{"compound": "La–vacancy pair in polar HfO2 (four-coordinated vacancy site, Δμ(O) = −2 eV)", "method": "r2SCAN (Freysoldt)", "thermal ionization energy of the first trapped electron [eV]": 1.88, "E_relax for the first trapped electron [eV]": 1.09, "EB [eV]": 1.36}